Computed values

Hg2Co2SF6 (Fd-3m); r2SCAN+U; per-atom electron population of the occupied Hg(5d) states: 9.9; barycentre of the filled part of the Hg 5d band referenced to the valence band edge Ev: -6.59 eV; per-atom electron population of the occupied Co(3d) states: 7.1; barycentre of the filled part of the Co 3d band referenced to the valence band edge Ev: -2.27 eV; per-atom electron population of the occupied S(3p) states: 4.8; barycentre of the filled part of the S 3p band referenced to the valence band edge Ev: -4.77 eV
titanium monosulfide (P-6m2); r²SCAN; lightness (L*): 75; a*: 0.00; colour coordinate b*: -1; chroma C*: 1